First-principles data

compound & space group & theory & nearest-neighbor distance averaged over Se atoms [Å] \\
\hline
Rb2BaCd2Se4 & C2/m & HSE06 & 2.669 \\